First-principles data

With DFT (r2SCAN), we obtain for orthorhombic intermetallic Hf$_{2}$Ti$_{2}$In (Pmmn) (2/2 SL) an average distance d$_{avg}$ from Hf to the 12 nearest atoms of 3.082 angstrom.